DFT results

GeSi5 [Imm2], -1.5% uniaxial strain along [010] by r²SCAN => atomic volume 20.3 Å³/atom
tetragonal LaMnSi$_3$ [I4mm, No. 107] by LAK => DOS within ~0.2 eV of E$_F$ 0.591 states/eV per atom
BaPdCuAl [R3m] by PBEsol => single-crystal elastic constant C44 -3.86 GPa, Drude ħω_p (rms average over x, y and z) 4.616 eV, unscreened plasma energy in the basal plane 5.419 eV, ω$_p$ ∥ c 2.280 eV, ρ$_{0λ}$ averaged over transport directions 15.64 10⁻¹⁶ Ω m², basal-plane ρλ 11.92 10⁻¹⁶ Ω m²
monoclinic Cd$_2$MnI$_2$Cl$_4$ [C2/m, No. 12] by LDA => largest normal-mode wavenumber at the simulation cell's Brillouin-zone center 233.8 cm-1, largest atomic spin magnetic moment 4.710 μB
CaIrGaMg [R3m] by optB88-vdW => DOS within ~0.2 eV of E$_F$ 0.655 states/eV per atom, mean Fermi velocity ⟨v$_F$⟩ 3.998 10⁵ m/s
trigonal CsLiZnO$_2$ [P3m1, No. 156] by PBEsol => electron effective mass 0.30 m_0
rhombohedral YTi$_2$ [R$\bar{3}$m, No. 166], lattice fixed to that of YSc$_2$ by PBEsol (remark: doubtful) => ω$_p$ ∥ c 2.092 eV
In4PBiSb2 [R3m] by PBEsol => DOS within ~0.2 eV of E$_F$ 0.080 states/eV per atom
hexagonal Y$_3$Sc$_3$PtSi$_2$ [P$\bar{6}$2m, No. 189] by HSE06 (remark: doubtful: it includes the strain energy of another functional's geometry) => formation energy -0.83 eV atom⁻¹
hexagonal BaCdOS [P6$_3$mc, No. 186] by PBEsol => frequency of the lowest Γ-point optical mode (negative values denote imaginary frequencies) 46.90 cm-1, relative permittivity ε$_r$ (electronic contribution, averaged over directions) 5.173, average κ$_L$ at 300 K 3.682 W/(m K), 300 K lattice thermal conductivity (LTC) transverse to the c axis 3.994 W/(m K), κ$_L$ along the c axis at 300 K 3.059 W/(m K), lattice thermal conductivity (κ$_{xx}$ + κ$_{yy}$ + κ$_{zz}$)/3 at 300 K with one isotope per element 3.718 W/(m K)
hexagonal Zr$_4$SnC$_2$Sb [P$\bar{6}$m2, No. 187] by PBEsol => bulk modulus B 141 GPa
trigonal Si$_2$GeSn [P3m1, No. 156], biaxial ε$_∥$ = -2%, (10$\bar{1}$0) plane by PBEsol => unit-cell edge length c 6.610 Å, crystallographic density D$_x$ 4.420 g/cm^3, average distance from each atom to its closest neighbor 2.424 Å, shortest bond length from Ge to its first coordination sphere 2.371 Å, longest Ge–neighbour distance in the first coordination sphere 2.546 Å, strain perpendicular to the (10$\bar{1}$0) plane 1.348 %
ZrTiZn4 [F-43m], +0.75% biaxial strain in the (001) plane by PET-OMat-S (machine-learned potential) => frequency of the lowest Γ-point optical mode (negative values denote imaginary frequencies) 96.48 cm-1
wurtzite-stannite MgCu$_2$SiS$_4$, biaxial ε$_∥$ = +1.5%, (001) plane by PBEsol => strain energy 3.667 meV/atom, mean in-plane stress (negative in compression) 2.123 GPa
LaPtO4 [P-1] by r²SCAN (remark: doubtful: the cells may be in different spin or electronic states, so their differences needn't come from the stated change; without LO-TO splitting) => top zone-centre optical mode 880 cm-1
rhombohedral Lu$_2$NO [R$\bar{3}$m, No. 166] by PBEsol => formation energy -2.48 eV atom⁻¹
hexagonal Sc$_2$Se [P6$_3$/mmc, No. 194] by r²SCAN+rVV10 => formation energy -1.14 eV atom⁻¹
orthorhombic ScPt$_2$Ni [Cmmm, No. 65] by r²SCAN+rVV10 => DOS within ~0.4 eV of E$_F$ 0.504 states/eV per atom, spin polarization near E$_F$ -51.66 %, largest atomic spin magnetic moment 0.576 μB
cubic beryllium monoxide (BeO) [F$\bar{4}$3m, No. 216] by r²SCAN => static k value 6.9; vs lab value: BeO (P63mc): static permittivity 6.8 (99.5% BeO ceramic)
monoclinic Li$_2$ZnSc$_2$Se$_4$S [Cm, No. 8] by r²SCAN => atomic volume 24.9 Å³/atom
monoclinic gallium sesquiselenide, +4.5% biaxial (010) strain at constant perpendicular cell length by PET-OMat-S (machine-learned potential) => strain energy 22.89 meV/atom, mean in-plane stress (negative in compression) 2.743 GPa
In2Al2N3As [Pmm2] by HSE06 => formation energy -0.39 eV atom⁻¹
rhombohedral GaAlS$_3$ [R32, No. 155] by PBEsol => atomic volume 17.5 Å³/atom
monoclinic hafnium trisulphide (HfS$_3$) [P2$_1$/m, No. 11], +2% uniaxial strain parallel to [100] by r²SCAN+D3(BJ) => frequency of the lowest Γ-point optical mode (negative values denote imaginary frequencies) 68.33 cm-1